DFT results

Calculations on neutral $\mathrm{Te_{i}}$ in Sc$_{3}$Sb$_{2}$Te (space group No. 194) (48-atom simulation cell) with r2SCAN yield a DOS within ~0.4 eV of E$_{F}$ of 0.401 states/eV per atom. Calculations on a neutral Ni vacancy in Ti2CoNi2Si10 (space group R-3m) (45-atom cell) with GAM yield a DOS within ~0.4 eV of E$_{F}$ of 0.334 states/eV per atom. With r2SCAN, we obtain for Cl substituting for F in PtAgF6 (space group R-3) (1 in 24) a DOS within ~0.4 eV of E$_{F}$ of 0.684 states/eV per atom. With r2SCAN, we obtain for the Pd-Pt-Sn compound Pd$_{4}$Pt$_{4}$Sn (space group No. 139) a DOS within ~0.4 eV of E$_{F}$ of 0.975 states/eV per atom and an energy of mixing ΔE$_{mix}$ (reference states: Pd$_{8}$Sn and Pt$_{8}$Sn, both in space group I4/mmm) of 7.590 meV/atom. Calculations on $\mathrm{In_{Cu}}$ (site 2 of 2) in barium copper oxide (BaCu$_{3}$O$_{4}$) (space group No. 65) (1/12 substitution) with PBEsol yield a DOS within ~0.4 eV of E$_{F}$ of 0.293 states/eV per atom, a net spin magnetisation per cell of 0.044 μ_B and a largest local spin magnetic moment μ$_{spin}$ of 0.381 μ_B. With r2SCAN, we obtain for $\mathrm{Ag_{Mg}}$ in magnesium scandium cobalt boride (MgScCo$_{4}$B$_{4}$) (space group No. 123) (1/4 substitution) a DOS within ~0.4 eV of E$_{F}$ of 0.346 states/eV per atom. Calculations on P substituting for S (site 3 of 4) in ZrVS4 (space group Pc) (1 in 16) with r2SCAN yield a DOS within ~0.4 eV of E$_{F}$ of 0.255 states/eV per atom, a degree of spin polarisation around E$_{F}$ of 68.54 %, a net spin magnetisation per cell of 3.061 μ_B and a largest local spin magnetic moment μ$_{spin}$ of 1.333 μ_B. With optB86b-vdW, we obtain for neutral $\mathrm{V_{Zr}}$ in Hf-Zr-Ni compound HfZrNi$_{4}$ (space group No. 216) (24-atom simulation cell) a DOS within ~0.4 eV of E$_{F}$ of 0.831 states/eV per atom. With LDA, we obtain for N substituting for S (4-fold site) in SnS (space group Amm2) (1 in 12) a DOS within ~0.4 eV of E$_{F}$ of 0.210 states/eV per atom. Calculations on a neutral Ru vacancy in MgVRu2 (space group P4/mmm) (32-atom cell) with r2SCAN yield a DOS within ~0.4 eV of E$_{F}$ of 0.672 states/eV per atom. With HSE06, we obtain for MgCdHf2Pt3 (space group Pm) a DOS within ~0.4 eV of E$_{F}$ of 0.250 states/eV per atom and an energy of mixing ΔE$_{mix}$ (reference states: Mg$_{2}$Hf$_{2}$Pt$_{3}$ and Cd$_{2}$Hf$_{2}$Pt$_{3}$, both in space group R3m) of -2.747 meV/atom. With r2SCAN, we obtain for neutral $\mathrm{Rh_{Hf}}$ in hafnium rhodium germanide (HfRhGe) (space group No. 157) (27-atom simulation cell) a DOS within ~0.4 eV of E$_{F}$ of 0.503 states/eV per atom.